Simulation summary

Task: estimate the transition-state theory on rev-vdW-DF2//r2SCAN+rVV10 result for HfCl4 adsorbed on a full inhibitor layer of butylamine (bound by BuNH2 → C4H10N* + ½ H2; 6.1 per nm²), less one molecule per cell, on Cu(111) (clean surface) (1.48 nm² supercell) (remark: not checked against measurements; the adsorbed precursor has a lower state, perhaps behind a barrier; with estimated vibrations).
Answer: log10 of the rate constant of molecular desorption in s⁻¹ (150 °C) 12.7

Q: What does rev-vdW-DF2 give for an ordered monolayer of the thiol C6H6S (R-SH → RS* + H*, R = phenyl, H* on a surface anion) on uncoated Cu₂O(111) substrate (4.84 molecules per square nanometre, with 3 in the computational cell) (remark: this kind of calculation missed its lab check; such changes were mostly too negative; a non-stoichiometric surface may be more stable; the molecules pull a cation off the surface, and may etch it)?
A: The change in work function on coating (the step in the vacuum level, with no band bending) is -1.45 eV.